Simulation summary

When BaNbRhAs2 [I-4m2] is calculated with r2SCAN+SOC, the electronic DOS in a window of about ±0.2 eV centered on the Fermi energy is 0.726 states/eV per atom.
When FePd2Zn [P4/mmm] is calculated with WC, the electronic DOS in a window of about ±0.2 eV centered on the Fermi energy is 0.495 states/eV per atom, the mean Fermi velocity ⟨vF⟩ is 5.026 10⁵ m/s, the near-EF spin polarization is -52.34 % and the largest on-site spin moment is 3.075 Bohr magnetons.
When the La₃NTeSe (110) surface [P2₁/m] (7.6 Å thin film) is calculated with DFT-r2SCAN, the electronic DOS in a window of about ±0.2 eV centered on the Fermi energy is 0.467 states/eV per atom.
We ran r2SCAN+SOC on HfNi₇As₂ [I4/mmm] and found that its electronic DOS in a window of about ±0.2 eV centered on the Fermi energy is 0.494 states/eV per atom.
When KCoCl₃ [P6₃/mmc] is calculated with vdW-DF2, the electronic DOS in a window of about ±0.2 eV centered on the Fermi energy is 0.819 states/eV per atom, the near-EF spin polarization is -98.24 % and the largest on-site spin moment is 2.475 Bohr magnetons.
When the (11-20) surface of Zr2W2C3 [R-3m] (4.7 Å film) is calculated with DFT-PBEsol, the electronic DOS in a window of about ±0.2 eV centered on the Fermi energy is 0.542 states/eV per atom.
When the In₅Te₂SeS₂ (112̄0) surface [R3̄m] (6.2 Å thin film) is calculated with rev-vdW-DF2, the electronic DOS in a window of about ±0.2 eV centered on the Fermi energy is 0.225 states/eV per atom.
We ran DFT-HSE06 on a (110) thin film of Hf₂ZnIn (approximately 8 Å thick, with Mg on the outermost In sites) and found that its electronic DOS in a window of about ±0.2 eV centered on the Fermi energy is 0.671 states/eV per atom.
We ran DFT-HSE06 on the (10-10) surface of ZrNiGe [P63mc] (7.1 Å film) and found that its electronic DOS in a window of about ±0.2 eV centered on the Fermi energy is 0.385 states/eV per atom.
We ran r2SCAN+SOC on the TiTaIr₂ (110) surface [P4/mmm] (10.2 Å thin film) and found that its electronic DOS in a window of about ±0.2 eV centered on the Fermi energy is 0.700 states/eV per atom.
When Sr₃Cu₂O₅ [Immm] is calculated with DFT-PBEsol, the electronic DOS in a window of about ±0.2 eV centered on the Fermi energy is 0.230 states/eV per atom, the VRH shear modulus G is 62.70 GPa, the polycrystalline Young's modulus (Hill) is 158.7 GPa, the Poisson's ratio from the Hill-averaged bulk and shear moduli is 0.266, the isotropic aggregate VP is 5.867 km/s and the polycrystalline shear wave velocity is 3.315 km/s.
When the HfFe₄Ge₂ (100) surface [P4₂/mnm] (6.9 Å thin film) is calculated with DFT-PBEsol, the electronic DOS in a window of about ±0.2 eV centered on the Fermi energy is 0.833 states/eV per atom, the near-EF spin polarization is 6.19 % and the largest on-site spin moment is 2.243 Bohr magnetons.
We ran DFT-PBEsol on the (10-10) surface of δ-Pd2Al3 [P-3m1] (10.9 Å film) and found that its electronic DOS in a window of about ±0.2 eV centered on the Fermi energy is 0.385 states/eV per atom.
When the Au₂Zn₂Al (110) surface [Cmc2₁] (12.5 Å thin film) is calculated with DFT-HSE06, the electronic DOS in a window of about ±0.2 eV centered on the Fermi energy is 0.220 states/eV per atom.
We ran HISS on MoPt₂Cu [P4/mmm] and found that its electronic DOS in a window of about ±0.2 eV centered on the Fermi energy is 0.386 states/eV per atom and its mean Fermi velocity ⟨vF⟩ is 7.058 10⁵ m/s.
We ran DFT-r2SCAN on CrFeSb₄ [P2/m] and found that its electronic DOS in a window of about ±0.2 eV centered on the Fermi energy is 0.415 states/eV per atom, its near-EF spin polarization is -50.82 % and its largest on-site spin moment is 3.358 Bohr magnetons.